First-principles data

compound	space group	functional	result
AlAu3	No. 123	r²SCAN+SOC	heat of formation -0.2 eV/atom
AuBC4N4	No. 215	WC	atomic volume 18 A^3/atom